Computed values

Task: estimate the PET-OMat-S (machine-learned potential) result for the (1 0 0) surface of PdPtSn₈ (space group C222, no. 21) (slab thickness = 12.9 Å).
Answer: specific surface energy 0.6 J/m²

When SnO2 (P42/mnm) is measured, the ionisation energy is 7.9 eV.
Task: estimate the HSE06@PBE result for the (0 0 1) surface of cassiterite (SnO₂) (slab thickness = 6.4 Å).
Answer: IP 8.4 eV